Computed values

[Boltzmann equation in r²SCAN+U] Gd3CuO6 [R-3], temperature: 300 (remark: without scattering by spins): isotropically averaged lattice contribution to the thermal conductivity at 300 K (DFT+U, r2SCAN functional) = 6.03 W m-1 K-1, lowest directional κL at 300 K (r2SCAN+U, phonon BTE) = 4.87 W m-1 K-1, ratio of κph along the most conductive direction to that along the least conductive (300 K, Boltzmann equation, r²SCAN+U) = 1.36
[Boltzmann equation in r²SCAN+U] ilmenite-type ZnTiO3 [R-3], temperature: 300: isotropically averaged lattice contribution to the thermal conductivity at 300 K (DFT+U, r2SCAN functional) = 6.40 W m-1 K-1, lowest directional κL at 300 K (r2SCAN+U, phonon BTE) = 5.56 W m-1 K-1, ratio of κph along the most conductive direction to that along the least conductive (300 K, Boltzmann equation, r²SCAN+U) = 1.21, mean relative phonon linewidth at 300 K (BTE, r2SCAN+U) = 3.11 %, wave-like tunneling fraction of the lattice thermal conductivity at 300 K from the Boltzmann transport equation with r2SCAN+U = 8.56 %
[Boltzmann equation in r²SCAN+U] Mn3(SeO3)4 [P2_1/c], temperature: 300 (remark: without scattering by spins): isotropically averaged lattice contribution to the thermal conductivity at 300 K (DFT+U, r2SCAN functional) = 2.05 W m-1 K-1, lowest directional κL at 300 K (r2SCAN+U, phonon BTE) = 1.59 W m-1 K-1, ratio of κph along the most conductive direction to that along the least conductive (300 K, Boltzmann equation, r²SCAN+U) = 1.62
[Boltzmann equation in r²SCAN+U] LaMoO3 [Pnma], temperature: 300 (remark: without scattering by spins): isotropically averaged lattice contribution to the thermal conductivity at 300 K (DFT+U, r2SCAN functional) = 5.20 W m-1 K-1, lowest directional κL at 300 K (r2SCAN+U, phonon BTE) = 5.02 W m-1 K-1, ratio of κph along the most conductive direction to that along the least conductive (300 K, Boltzmann equation, r²SCAN+U) = 1.07